Compound  Space group  System  Method  Volume [Å³ per atom]
trigonal Fe2Si  P-3m1, no. 164  -0.5% biaxial strain in the (0001) plane  SevenNet-l3i5 (machine-learned potential)  11